| compound | symmetry | theory | remark | total magnetic moment per atom [μB per atom] |
|---|---|---|---|---|
| Sr4Fe3MoO12 | Cm | r²SCAN+U | - | 0.00 |
| MnCr2O7 | C2 | r²SCAN+U | - | 0.50 |
| CuGe2O5(OH) | Pmn2_1 | r²SCAN+rVV10 | the magnetic order is undecided | 0.20 |
| LiGeBO4 | I-4 | r²SCAN | - | 0.00 |